r²SCAN+rVV10//rev-vdW-DF2 predicts that the reaction CNH* → CN* + H* on N/Ti-terminated TiN(100) (remark: not checked against measurements) has a ΔE_rxn (species adsorbed separately) of -0.44 eV.

rev-vdW-DF2//r²SCAN+rVV10 predicts that the reaction [C4H9S]* + TiCl4 → Cl* + [C4H9S]TiCl3 at a full inhibitor layer of butanethiol (bound by BuSH + OH* → C4H9S* + H2O; 2.7 per nm²) on amorphous TiO2 with 4.1 OH per nm² (1.46 nm² cell) (remark: not checked against measurements; in the adsorbed product the ligand only bridges to the surface; one patch of a glass that a learned potential made) has an E(adsorbed products) − E(separated reactants) of -0.95 eV.

r²SCAN+rVV10//rev-vdW-DF2 gives the reaction cyclo[C(CHCH3)CHCHCHCH]* → CH3CHC(CH)CHCHCH* on Si-terminated CoSi2(111) (remark: not checked against measurements) a ΔE_rxn (species adsorbed separately) of 0.12 eV.

RPBE//rev-vdW-DF2 gives SiF3I(ads) → SiF2I(ads) + F(ads) on hexagonal MoSi2(10-11) (Si termination) (remark: not checked against measurements) a ΔE_rxn (species adsorbed separately) of -0.15 eV.

rev-vdW-DF2 predicts that the reaction Ru(Me-amd)2* → Ru(CH3NC(CH3)NCH2)(Me-amd)* + H* on Ru(0001) (Me-amd: N,N'-dimethylacetamidinate) (remark: this method puts whole depositions too far uphill) has a ΔE_rxn (species adsorbed separately) of -0.43 eV.

r²SCAN+rVV10//rev-vdW-DF2 predicts that the dissociation of adsorbed AlHF into adsorbed AlF and H on W(110) (remark: this method puts whole depositions too far uphill) has a ΔE_rxn (species adsorbed separately) of -0.21 eV.

ωB97M-V//r²SCAN+rVV10 gives the reaction MeSO3H → O3SMe* + H* (by O-H scission, opening one of the surface's Si-O bonds; MeSO3H = methanesulfonic acid) on SiOCH model surface of methylated a-SiO2 (2.8 Si-CH3/nm², 1.4 OH/nm²) (simulation cell cross-section 1.45 nm²) (remark: not checked against measurements; one patch of a glass that a learned potential made; the slab may have a lower form) an E(adsorbed products) − E(separated reactants) of 0.33 eV.

RPBE//rev-vdW-DF2 predicts that HCHO* decomposition to HCO* + H* over Mo/N-terminated β-Mo2N(001) (remark: not checked against measurements) has a ΔE_rxn (species adsorbed separately) of -0.02 eV.

RPBE//rev-vdW-DF2 predicts that CHCHCHCCH* decomposition to CHCHCH* + CHC* on an Si-terminated IrSi(011) slab with axes labelled so that b < a < c (remark: not checked against measurements) has a ΔE_rxn (species adsorbed separately) of 0.30 eV.

optB88-vdW//rev-vdW-DF2 gives Al(CH3CH(CH2)CH3)Cl* → AlCl* + CH3CH(CH2)CH3* on the Al/Co-terminated CoAl(110) surface (remark: this method puts whole depositions too far uphill) a ΔE_rxn (species adsorbed separately) of -0.05 eV.

HSE06-D3(BJ)//r²SCAN+rVV10 gives the reaction [C5HF6O2]* + MoO2Cl2 → Cl* + [C5HF6O2]MoO2Cl at a full inhibitor layer of hexafluoroacetylacetone (enol) (bound by Hhfac + OH* → C5HO2F6* + H2O; 2.7 per nm²), less one molecule per cell, on amorphous Al2O3 with 7.2 OH per 100 Å² of surface (simulation cell cross-section 1.11 nm²) (remark: not checked against measurements; one patch of a glass that a learned potential made; the slab has a lower form) an overall reaction energy, separated reactants to separated products of 0.95 eV.

HSE06-D3(BJ)//r²SCAN+rVV10 with a CCSD(T) cluster correction gives the reaction Br* + H* → HBr(g) (recombinative desorption) at the two atoms of the upper terrace's last dimer (Ge-Br and Ge-H) on H-covered Si(001)-(2×1) with rebonded SB step edges, apart from the reacting sites (periodic surface cell, 4.73 nm²) (remark: not checked against measurements) a reaction energy including product desorption of 2.29 eV, an E_rxn, adsorbed final state, no desorption of 2.01 eV and an energy of desorption of the gaseous product of 0.28 eV.

RPBE//rev-vdW-DF2 predicts that Co(CH3NC(CH3)NCH2)(Me-amd)_ad → Co(Me-amd)_ad + CH3NC(CH3)NCH2_ad on a CoSi(100) slab with a mixed Co/Si top layer (Me-amd: N,N'-dimethylacetamidinate) (remark: this method puts whole depositions too far uphill) has a ΔE_rxn (species adsorbed separately) of -0.37 eV.

optB88-vdW//rev-vdW-DF2 predicts that the dissociation of adsorbed OH into adsorbed H and O on Si-terminated Mo3Si(110) (remark: not checked against measurements) has a ΔE_rxn (species adsorbed separately) of 0.07 eV.

rev-vdW-DF2 gives HCOOH(a) → COOH(a) + H(a) on the Mo(110) surface with a preadsorbed chlorine density of 8.9 atoms/nm² (cell cross-section 1.12 nm^2) (remark: not checked against measurements; the layer rearranges into a higher form than its reference, and a lower one may exist) a ΔE_rxn (species adsorbed separately) of 0.14 eV.

optB88-vdW//rev-vdW-DF2 predicts that the reaction Ni(CH2CHCH2)(Cp)* → Ni(CH2CHCH2)* + (Cp)* on Al/Ni-terminated NiAl(110) (remark: this method puts whole depositions too far uphill) has a ΔE_rxn (species adsorbed separately) of -0.70 eV.

rev-vdW-DF2 gives CHOH* → CH* + OH* on the Ni/Si-terminated NiSi(010) surface (b < a < c) (remark: not checked against measurements) a ΔE_rxn (species adsorbed separately) of -1.35 eV.

r²SCAN+rVV10//rev-vdW-DF2 gives the reaction Rh(EtCp)(CO)* → Rh(EtCp)* + CO* on Rh(111) (remark: this method puts whole depositions too far uphill; the slab's lower magnetic state isn't used) a ΔE_rxn (species adsorbed separately) of -0.08 eV.

rev-vdW-DF2//r²SCAN+rVV10 gives the etch step HBr(g) → Br (on 3 Pd) + H (on 3 Pd) (HBr breaking its H-Br bond) on bare Pd(111) (1.05 nm² cell) (remark: not checked against measurements; its electronic state is in doubt) a ΔE from the separated reactants to the product of -1.85 eV.

optB88-vdW//rev-vdW-DF2 predicts that the reaction Rh(C2H4)2(Cp)* → Rh(C2H4)(Cp)* + C2H4* on Al/Rh-terminated RhAl(110) (remark: this method puts whole depositions too far uphill) has a ΔE_rxn (species adsorbed separately) of -1.41 eV.

r²SCAN+rVV10 gives the reaction [C6H15O3Si]* + Hf(NMe2)4 → NMe2* + [C6H15O3Si]Hf(NMe2)3* (Hf(NMe2)4 = tetrakis(dimethylamido)hafnium) at a full inhibitor layer of trimethoxy(propyl)silane (bound by Si(nPr)(OMe)3 → SiC6H15O3* + ½ H2; 1.8 per nm²) on clean (111) surface of platinum (simulation cell cross-section 1.67 nm²) (remark: not checked against measurements) an E(adsorbed products) − E(separated reactants) of -0.18 eV.

rev-vdW-DF2 predicts that the dissociation of adsorbed PO into adsorbed O and P on Al-terminated Al3Ti(110) (remark: not checked against measurements) has a ΔE_rxn (species adsorbed separately) of -1.64 eV.

HSE06-D3(BJ)//r²SCAN+rVV10 gives the reaction Si-H* + aniline → Si-NHPh* + H2 on Si(100)(2×1) saturated with one OH/H pair per dimer (all OH on one side of the row) (simulation cell cross-section 1.18 nm²) (remark: not checked against measurements) an E(adsorbed products) − E(separated reactants) of -0.45 eV, an overall reaction energy, separated reactants to separated products of -0.35 eV, a ΔEr for non-interacting reactants going to non-interacting products, with the surface annealed of -0.52 eV and an energy required to desorb the gaseous product of 0.11 eV.

r²SCAN+rVV10 gives the reaction [C11H19O2]* + Hf(NMe2)4 → NMe2* + [C11H19O2]Hf(NMe2)3* (Hf(NMe2)4 = tetrakis(dimethylamido)hafnium) at a full inhibitor layer of 2,2,6,6-tetramethyl-3,5-heptanedione (enol) (bound by Hthd → C11H19O2* + ½ H2; 1.3 per nm²) on clean (111) surface of copper (simulation cell cross-section 1.48 nm²) (remark: not checked against measurements; a product has no bond to the surface, and might desorb) an E(adsorbed products) − E(separated reactants) of -2.02 eV.